Calculated properties

Crystal	Symmetry	System	Theory	Remark	Electron affinity [eV]
diamond cubic Si	Fd-3m	(110) surface, 11.6 Å film, hydrogen-capped	DFT-PBE	-	3.70
alpha-NaS(10-10) slab	-	t_film = 4.4 Å	DFT-PBE	-	2.43
K4ZnP2(11-20) slab	No. 166	t_film = 14.2 Å	DFT-HSE06	-	2.04
Cd3HgZnTe5	Cm	(010) surface, 6.8 Å film	PBE0@PBE	-	3.18
ScGaAl2N4(0 1 0) slab	No. 8	t_film = 6.5 Å	DFT-PBE	-	2.77
HfZrSSe2Te	-	two-dimensional (2D) nanosheet	optB88-vdW	-	5.10
GeSb2S2Te2	No. 160	two-dimensional (2D) nanosheet, 1 ML	DFT (LDA)	doubtful	5.64
W2MoS3Se3	No. 8	two-dimensional (2D) nanosheet, layer count 2	HSE06@PBE	doubtful	3.81
BeZn3S3Se(11-20) slab	No. 160	t_film = 5.6 Å	DFT (LDA)	-	3.92
rock-salt CsBr(0 0 1) slab	No. 225	t_film = 7.2 Å	DFT-PBEsol	-	1.32
Li2HOI	Pnma	(001) surface, 13.0 Å film	PBE+D4	-	1.89
Ga3PAs2(11-20) slab	No. 156	t_film = 5.9 Å	r2SCAN+D3(BJ)	-	4.88